First-principles data

Task: estimate the LAK result for an ultrathin sheet of BiOI.
Answer: computed band gap 2.29 eV

Q: What does SCAN give for LaSiGeTaO8 [I-4m2] (+1.5% biaxial strain in the (100) plane, other dimensions held)?
A: The computed band gap is 3.30 eV.

Q: What does HSE06 give for an ultrathin sheet of HfSe₂?
A: The computed band gap is 1.18 eV.

Q: What does BLYP give for cristobalite-like BPO₄?
A: The computed band gap is 7.19 eV.

Task: estimate the PBE0@PBE result for ZrCl4 [P2/c] (-4.5% uniaxial strain along [010]).
Answer: computed band gap 5.77 eV

Q: What does PBEsol give for magnesite (MgCO₃) [R3̄c]?
A: The computed band gap is 4.96 eV.

Task: estimate the PBE result for ZnCdO₂ [Cm] (-2% isotropic strain within the (010) plane).
Answer: computed band gap 0.15 eV

Q: What does HSE06 give for AgCuSe [Cmcm] (pressure: 10 GPa)?
A: The computed band gap is 0.00 eV.

Task: estimate the PBE result for Cd2In3GaO8 [R-3m] (+1.6% biaxial strain in the (0001) plane, other dimensions held).
Answer: computed band gap 0.82 eV

Task: estimate the PW91 result for Fe₂RhCo [Cmmm] (+1.5% biaxial strain in (100), no Poisson relaxation).
Answer: computed band gap 0.00 eV

Q: What does PBE give for InAlAsSb [Pmm2] (+1.2% isotropic strain within the (001) plane) (remark: doubtful: the gap is so narrow that the bands may be crossed or inverted)?
A: The computed band gap is 0.10 eV.

Task: estimate the LDA result for an ultrathin sheet of SnO (strained -1% along both in-plane axes).
Answer: computed band gap 2.37 eV